r2SCAN on r2SCAN+rVV10 geometries gives an O atom (bonded to H and C, and to Hf of the surface; donating an H bond to O) of intact adsorbed iPrOH on clean monoclinic HfO2(001) surface (0.95 nm⁻² coverage) (remark: the surface is metastable, as it has a lower form; at best metastable, as a reacted form is lower; a bond of the surface opens) a net Bader charge of the oxygen atom in the ground state of -1.30 e, a final-state Bader charge of O, including the core-hole charge of -0.79 e and an adsorbate's uptake of Bader electrons in response to core ionisation (overstates the charge transfer) of 0.22.

r2SCAN on r2SCAN+rVV10 geometries gives a surface O atom (bonded to Si, and to Y of the adsorbate; accepting an H bond from O; 0.3 Å below the adsorbate-free surface's top heavy atom) beside the adsorbed product of the step O-H* + Y(MeCp)3 → O-Y(MeCp)2* + MeCpH on α-cristobalite SiO2(101) with 4.9 single silanols per nm² (coverage 0.61 per nm²) (remark: the product may have lower forms) a net Bader charge of the oxygen atom in the ground state of -1.55 e and a final-state Bader charge of O, including the core-hole charge of -0.87 e.

r2SCAN on r2SCAN+rVV10 geometries gives a surface O atom (bonded to 3 La, and to Hf of the adsorbate; 1.0 Å below the adsorbate-free surface's top heavy atom) beside the adsorbed product of the step O-Hf(C5H5)(NMe2)2* + H2O → O-Hf(C5H5)(NMe2)(OH)* + HNMe2 (earlier: HfCp(NMe2)3 binds at O-H and loses NMe2 as HNMe2) on (0001) face of hexagonal-phase La2O3 after hydroxylation, with OH at an areal density of 10.0 nm⁻² (0.83 nm⁻² coverage) (remark: one of several forms of this termination; the surface is metastable, as it has a lower form; the product may have lower forms; a little less sure, as it converged slowly) a final-state Bader charge of O, including the core-hole charge of -0.81 e.

r2SCAN meta-GGA gives a pair made of tungsten substituting for hafnium and a vacant oxygen site (W_Hf–Va_O) in HfZrO4 (Pc) (polar orthorhombic phase, Hf and Zr in alternate (001) planes, charge -2, on the O site with 2 Zr at 2.04 to 2.16 Å and 1 Hf at 2.13 Å, atom: O with 1 W at 2.04 Å, 1 Zr at 2.10 Å and 1 Hf at 2.13 Å, 2.0 Å from the defect) a net Bader charge on O in the ground state of -1.28 e and a Δq_Bader(O) relative to the pristine bulk of 0.04 e.

r2SCAN meta-GGA predicts that Ca on Zr's site next to Si on Zr's site in monoclinic ZrO2 (P21/c) (charge -2) has a partial charge q from Bader analysis of one O atom 3.9 Å away from the defect center, the higher in signed value of 2 types there of -1.30 e and a Bader charge on a single O atom at 4.3 Å from the defect centre of -1.31 e.